Computed values

According to PBEsol ΔSCF on r2SCAN+rVV10 geometries, a surface Co atom (bonded to 9 Co, and to Co of the adsorbate; 0.1 Å below the adsorbate-free surface's top heavy atom; one of 2 alike) beside intact adsorbed CoCp2 on bare Co(0001) (coverage 1.19 per nm²) (remark: its lab check passed, but had no case like this; partly dissociated, with a bond stretched by over 18%; its calibration, in a metal, may not carry over; at best metastable, as a reacted form is lower; about the mean of a spin-split line) has an E_B(Co 2p3/2) (E_F = 0, calibrated to one experimental line) of 778.37 eV.